{"compound": "ThPt2Sn", "space_group": "P63/mmc", "method": "r2SCAN", "calculated band gap [eV]": 0.00}